aqueous speciation reaction [MoO(OH)3(H2O)] + C2H5NO2 = [MoO(C2H4NO2)(OH)2(H2O)] + H2O, ligand, in any protonation state: glycinate by ωB97M-V/SMD//B3LYP-D4 with no outer waters (remark: not checked against measurements, and ωB97M-V/SMD's mean absolute error on binding constants is 9.3 log units) => log10 of the equilibrium constant at 25 °C 3.4, standard Gibbs energy of reaction at 25 °C -19.4 kJ/mol